Calculated properties

According to r2SCAN, intermetallic Ca3Ag4Au3 (I4/mmm) has a magnetic moment of 0.00 μ_B/atom. According to r2SCAN, Zr4BN3 (Pm-3m) has a magnetic moment of 0.00 μ_B/atom. At the r2SCAN level, intermetallic Y2Pt5Bi (P-3m1) shows a magnetic moment of 0.00 μ_B/atom. At the r2SCAN level, TlNi2Te2 (thallium nickel telluride) (I4/mmm) shows a magnetic moment of 0.22 μ_B/atom. According to r2SCAN+rVV10, SnGeSiS6 (P-1) has a magnetic moment of 0.00 μ_B/atom. At the r2SCAN level, Mn2TiTe4 (manganese titanium telluride) (C2/m) shows a magnetic moment of 1.43 μ_B/atom. According to r2SCAN, intermetallic Mg2CoNi3 (R-3m) has a magnetic moment of 0.47 μ_B/atom. At the HSE06 level, GeO2 (Pnma) shows a magnetic moment of 0.00 μ_B/atom. According to r2SCAN+rVV10, GeV2S7 (P-1) (remark: the magnetic order is undecided) has a magnetic moment of 0.20 μ_B/atom. At the r2SCAN+rVV10 level, VAu5BeSb3 (vanadium gold beryllium antimonide) (Cm) shows a magnetic moment of 0.01 μ_B/atom. According to r2SCAN+rVV10, GeTeSe4 (Cm) has a magnetic moment of 0.00 μ_B/atom. According to r2SCAN+U, Cr(BF4)F2 (P21/m) (remark: the magnetic order is undecided) has a magnetic moment of 0.38 μ_B/atom. According to r2SCAN, As2Se3 (Pbcn) has a magnetic moment of 0.00 μ_B/atom. According to r2SCAN, Be2CON2 (Pmn21) has a magnetic moment of 0.00 μ_B/atom. According to r2SCAN, Mn4Zn5Ga (P4/m) has a magnetic moment of 0.00 μ_B/atom. According to r2SCAN, Ba2NiPdNH (Pmmm) has a magnetic moment of 0.00 μ_B/atom.